| Compound | Case | Method | Remark | Transition level below conduction band (+1/-1) [eV] |
|---|---|---|---|---|
| Cl on O's site in amorphous InGaZnO4 of low density (5.24 g/cm³) | at an O site originally bonded to Ga at 1.82 Å, Ga at 1.89 Å, Zn at 2.03 Å | HSE06 (relaxed in HSE06) | a learned potential made the glass; not checked against measurements; one site in one model | -0.23 |